Calculated properties

Cu7GaAl4 (space group P-1); hybrid DFT (HSE06); calculated band-gap energy 0.00 eV